Calculated properties

rock salt GaN with Li on 2.08% of the cation sites and Hf on 4.17% of the cation sites, stress-free, one quasi-random Ga45Hf2LiN48 cell by r2SCAN+rVV10 (remark: not checked against measurements) => lattice constant a 4.231 angstrom
cubic (B1) Al0.75Sc0.25N with 2.08% cation-site Ca and 2.08% anion-site O substitution, no applied stress, one SQS realization with cell contents Al35Sc12CaN47O by r2SCAN+rVV10 (remark: not checked against measurements) => lattice constant a 4.188 angstrom
Pca2₁ ZrO2 with Ba on 6.25% and Nb on 12.5% of the cation sites, no applied stress, one SQS realization with cell contents Zr26Nb4Ba2O64 by HSE06 (remark: not checked against measurements) => lattice constant a 5.322 angstrom, lattice parameter b 5.097 angstrom, unit-cell dimension along the c axis 5.111 angstrom
La-doped rocksalt ZnO with La on 4.17% of cation sites and charge-compensating cation vacancies on 2.08%, no applied stress, one SQS realization with cell contents Zn45La2O48 by r2SCAN (remark: not checked against measurements) => lattice constant a 4.323 angstrom
Ge-doped rocksalt ZnO with Ge on 2.08% of cation sites and charge-compensating cation vacancies on 2.08%, no applied stress, one SQS realization with cell contents Zn46GeO48 by r2SCAN (remark: not checked against measurements) => lattice constant a 4.264 angstrom
rock salt Al0.75Sc0.25N with C on 2.08% of the anion sites and O on 2.08% of the anion sites, no applied stress, one SQS realization with cell contents Al36Sc12CN46O by r2SCAN+rVV10 (remark: not checked against measurements) => lattice constant a 4.175 angstrom
Mg/Zr co-substituted Al0.75Sc0.25N in the layered hexagonal phase, kept flat, with cation-site fractions of 2.08% and 2.08%, respectively, no applied stress, one SQS realization with cell contents Al34Sc12ZrMgN48 by r2SCAN (remark: not checked against measurements) => lattice constant a 3.411 angstrom, unit-cell dimension along the c axis 4.284 angstrom
rutile-type TiO2 with 2 substitutional Y on the Ti sublattice and 1 vacancy on the O sublattice per 8-formula-unit cell, fully strained (110) epilayer on IrO2, lowest-energy configuration sampled, SG Cm, axes as in ideal rutile, a ≤ b by r2SCAN+rVV10 (remark: not checked against measurements; the rutile cell may be better seen as another phase, as it has trigonal-prismatic sites; the rutile cell is partly reconstructed; for one orientation of the dopants; the film keeps a shear from its dopants' order) => a 4.529 angstrom, b 4.820 angstrom, length of lattice vector c 3.167 angstrom